Simulation summary

Crystal, Symmetry, Case, Theory, Remark, Result
Mn8Si, I4/mmm, -, r²SCAN+rVV10, -, volume 10.5 Å³/atom
ZrSnS2Te2, Pm, -, HSE06+D3(BJ), doubtful: it includes the strain energy of another functional's geometry, energy of formation -0.83 eV/atom
TiNb2, I4/mmm, "(110) surface, 11.5 Å film", HSE06, -, work function 4.67 eV
Ru2B3, P63/mmc, "nitrogen dopant on a boron site (6-fold site), 1 in every 24 substituted", r2SCAN, -, density of states within about 0.4 eV of the Fermi level 0.267 states/eV per atom
Mg3WPt12, P4/mmm, -, r2SCAN, -, lattice constant a 3.937 Å; lattice constant c 15.68 Å
BaMg2Sn2, P4/nmm, "(100) surface, 4.9 Å film", HSE06, doubtful: it includes the strain energy of another functional's geometry, surface energy 0.67 J/m2
PtGe2, Pnnm, "Mn substituting for Pt, 1 in 8", PBEsol, -, lattice constant a 5.805 Å; lattice constant b 6.179 Å; lattice constant c 2.884 Å; mean distance from the doped site to its 6 nearest neighbours 2.455 Å; change in volume per atom -1.194 %
YTiIr2Al(100), I-4m2, 8.0 Å slab, optB86b-vdW, doubtful: it includes the strain energy of another functional's geometry, surface energy 1.89 J/m2
W4C3Si, P63/mmc, -, HSE06, -, density of states within about 0.4 eV of the Fermi level 0.379 states/eV per atom
SnGeSi2Se8, C2, "neutral vacancy on the tin sublattice, vs. pure elements, 48 atoms/cell", optB88-vdW, doubtful: it includes the strain energy of another functional's geometry, defect formation energy 3.70 eV
Mg2Zn4S3Se3, Cm, "neutral vacancy on the selenium sublattice (next to 1 Mg and 3 Zn), 48 atoms/cell", DD-RSH-CAM, -, calculated widest gap near the Fermi level 3.252 eV; calculated gap between filled and empty levels 3.252 eV
Mo2ReS5Te, Cm, -, r²SCAN+D3(BJ), -, energy of formation -0.74 eV/atom